{"formula": "Fr2BiCuBr6", "sg": "Fm-3m", "xc": "r2SCAN+rVV10", "occupied Br 4p band centre relative to the VBM [eV]": -3.01}
{"formula": "CsMnScSe3", "sg": "Cmcm", "xc": "r2SCAN+rVV10", "occupied Se 4p band centre relative to the VBM [eV]": -2.13}
{"formula": "CsPbVS4", "sg": "P2_1/m", "xc": "r2SCAN+rVV10", "occupied V 3d band centre relative to the VBM [eV]": -2.15, "3p-projected electron count per S site in the occupied bands": 4.6, "occupied S 3p band centre relative to the VBM [eV]": -1.69}
{"formula": "CsK2MoS4", "sg": "Fmm2", "xc": "r2SCAN+rVV10", "occupied S 3p band centre relative to the VBM [eV]": -3.27}
{"formula": "KAc5S8", "sg": "I-4", "xc": "r2SCAN+rVV10", "occupied S 3p band centre relative to the VBM [eV]": -1.48}
{"formula": "Rb2CaPaS4", "sg": "P2/m", "xc": "r2SCAN+rVV10", "occupied S 3p band centre relative to the VBM [eV]": -3.23}
{"formula": "Cs3AcSc2Te6", "sg": "C2/m", "xc": "r2SCAN+rVV10", "occupied Ac 5f band centre relative to the VBM [eV]": -2.57, "5s-projected electron count per Te site in the occupied bands": 1.8, "occupied Te 5s band centre relative to the VBM [eV]": -10.11, "5p-projected electron count per Te site in the occupied bands": 4.8, "occupied Te 5p band centre relative to the VBM [eV]": -1.59}
{"formula": "Cs3Tl3PbBr8", "sg": "R-3m", "xc": "r2SCAN+rVV10", "occupied Pb 6s band centre relative to the VBM [eV]": -6.23, "6p-projected electron count per Pb site in the occupied bands": 1.4, "4p-projected electron count per Br site in the occupied bands": 5.5, "occupied Br 4p band centre relative to the VBM [eV]": -1.27}
{"formula": "MgCdSn2P4", "sg": "I-4", "xc": "r2SCAN+rVV10", "occupied P 3p band centre relative to the VBM [eV]": -2.30}
{"formula": "Cs2ZnSiTe4", "sg": "Fddd", "xc": "r2SCAN+rVV10", "occupied Te 5s band centre relative to the VBM [eV]": -10.36, "5p-projected electron count per Te site in the occupied bands": 4.7, "occupied Te 5p band centre relative to the VBM [eV]": -1.73}
{"formula": "defect stannite cadmium indium telluride", "xc": "r2SCAN+rVV10", "occupied Te 5s band centre relative to the VBM [eV]": -10.78, "5p-projected electron count per Te site in the occupied bands": 4.5, "occupied Te 5p band centre relative to the VBM [eV]": -2.14}
{"formula": "Cs2EuI2Cl2", "sg": "I4/mmm", "xc": "r2SCAN+rVV10", "occupied I 5p band centre relative to the VBM [eV]": -3.68, "3p-projected electron count per Cl site in the occupied bands": 5.5, "occupied Cl 3p band centre relative to the VBM [eV]": -5.45}
{"formula": "K2SrGaBr5", "sg": "Cmc21", "xc": "r2SCAN+rVV10", "occupied Br 4p band centre relative to the VBM [eV]": -2.51}
{"formula": "Ga2SeS2", "sg": "Imm2", "xc": "r2SCAN", "occupied S 3p band centre relative to the VBM [eV]": -4.15}
{"formula": "CsTb2Ag3Se5", "sg": "Cmcm", "xc": "r2SCAN+rVV10", "occupied Se 4p band centre relative to the VBM [eV]": -2.59}
{"formula": "K3PuI6", "sg": "P21/c", "xc": "r2SCAN+U", "occupied I 5p band centre relative to the VBM [eV]": -1.18}
{"formula": "breathing pyrochlore CuGaCr4S8", "xc": "r2SCAN", "occupied Cr 3d band centre relative to the VBM [eV]": -2.29, "3p-projected electron count per S site in the occupied bands": 4.7, "occupied S 3p band centre relative to the VBM [eV]": -3.38}
{"formula": "Tl2AgVCl6", "sg": "C2/m", "xc": "r2SCAN+U+rVV10", "occupied V 3d band centre relative to the VBM [eV]": -2.01, "3p-projected electron count per Cl site in the occupied bands": 5.5, "occupied Cl 3p band centre relative to the VBM [eV]": -2.65}
{"formula": "ordered K1.5Na0.5InBr3", "sg": "C2/m", "xc": "r2SCAN+rVV10", "occupied Br 4p band centre relative to the VBM [eV]": -2.18}
{"formula": "Cs3Na2PuCl9", "sg": "P-3m1", "xc": "r2SCAN+U", "occupied Cl 3p band centre relative to the VBM [eV]": -1.79}
{"formula": "TlHgBr5", "sg": "C2/c", "xc": "r2SCAN+rVV10", "occupied Br 4p band centre relative to the VBM [eV]": -1.57}
{"formula": "Rb2PbCl6 (rubidium hexachloroplumbate)", "sg": "Fm-3m", "xc": "r2SCAN+rVV10", "occupied Cl 3p band centre relative to the VBM [eV]": -1.12}
{"formula": "Cu2MnSnTe3S", "sg": "Cm", "xc": "r2SCAN+rVV10", "occupied S 3p band centre relative to the VBM [eV]": -4.33}
{"formula": "CaIn2Te4", "sg": "I422", "xc": "r2SCAN+rVV10", "occupied Te 5p band centre relative to the VBM [eV]": -1.93}
{"formula": "GaIrCl6", "sg": "C2", "xc": "r2SCAN+rVV10", "occupied Cl 3p band centre relative to the VBM [eV]": -3.33}
{"formula": "BaLa2MnSe5", "sg": "I4/mcm", "xc": "r2SCAN+rVV10", "occupied Mn 3d band centre relative to the VBM [eV]": -2.70, "4p-projected electron count per Se site in the occupied bands": 4.9, "occupied Se 4p band centre relative to the VBM [eV]": -2.26}
{"formula": "CsZnPS4", "sg": "P2_1/m", "xc": "r2SCAN+rVV10", "occupied S 3p band centre relative to the VBM [eV]": -2.49}
{"formula": "KNaTlI3", "sg": "P2_1/m", "xc": "r2SCAN+rVV10", "occupied I 5p band centre relative to the VBM [eV]": -1.30}
{"formula": "RbCuUTe3", "sg": "Cmcm", "xc": "r2SCAN+rVV10", "occupied U 5f band centre relative to the VBM [eV]": -0.51, "5s-projected electron count per Te site in the occupied bands": 1.7, "occupied Te 5s band centre relative to the VBM [eV]": -10.61, "5p-projected electron count per Te site in the occupied bands": 4.6, "occupied Te 5p band centre relative to the VBM [eV]": -2.20}
{"formula": "GaCrS3", "sg": "C2/c", "xc": "r2SCAN", "occupied S 3p band centre relative to the VBM [eV]": -3.05}
{"formula": "KSrGeCl5", "sg": "C2/c", "xc": "r2SCAN+rVV10", "occupied Cl 3p band centre relative to the VBM [eV]": -2.05}
{"formula": "CsCoScCl6", "sg": "C2", "xc": "r2SCAN+U+rVV10", "occupied Cl 3p band centre relative to the VBM [eV]": -1.68}